First-principles data

formula; case; method; remark; result
initially clean Si(100)-p(2×2) (asymmetric dimers) with 8.5 Cl/nm² added; recoil ejection of Cl from the surface, primary knock-on atom Cl in the topmost position, 1 Cl–Si bond to the slab, directed along the normal toward vacuum, 1.18 nm² cell, 0 K; r²SCAN+rVV10 on r²SCAN geometries; the same calculation in r2SCAN missed its lab check on differences between elements' cohesive energies; neutral Cl removal energy at frozen geometry 4.46 eV
S-for-O substituted monoclinic HfO2(-111) at 3.1 atoms/nm², from an initially bare slab; recoil ejection of HfS from the surface, collective outward-normal kick to HfS including bridging ligands, 4 Hf-O, 1 Hf-S and 1 S-Hf surface bonds, Hf 1.48 Å below the highest atom, 1.31 nm² cell, 0 K; r2SCAN; not checked against measurements; rigid separation energy of neutral HfS from the surface (no atoms relaxed) 17.65 eV
clean amorphous InGaZnO4 after addition of HF at 7.7 nm⁻²; recoil ejection of InF from the surface, collective outward-normal kick to InF, 3 In-O and 2 In-F surface bonds, In 1.80 Å below the highest atom, 1.16 nm² cell, 0 K; HSE06 on r²SCAN geometries; "not checked against measurements; a learned potential made the glass"; rigid separation energy of neutral InF from the surface (no atoms relaxed) 9.66 eV
reconstructed OH-terminated amorphous Al2O3 surface with 7.2 HF/nm² added; recoil ejection of AlF2 from the surface, collective outward-normal kick to AlF2, 1 Al-O and 2 Al-F surface bonds, Al 1.99 Å below the highest atom, 1.11 nm² cell, 0 K; r2SCAN; "not checked against measurements; a learned potential made the glass"; rigid separation energy of neutral AlF2 from the surface (no atoms relaxed) 9.59 eV
initially clean Cu(110) with 11.2 Cl atoms added per nm²; recoil ejection of Cl from the surface, 0.72 nm² slab at 0 K, outermost Cl launched along the outward normal, 2 bonds to substrate Cu; r2SCAN; this method missed its lab check on differences between elements' cohesive energies; neutral Cl removal energy at frozen geometry 3.52 eV
initially clean TiN(100) surface with O added to a coverage of 22.4 × 10¹⁴ cm⁻²; recoil ejection of O from the surface, 0.71 nm² slab at 0 K, outermost O launched along the outward normal, 2 bonds to substrate Ti; r2SCAN; not checked against measurements; neutral O removal energy at frozen geometry 8.79 eV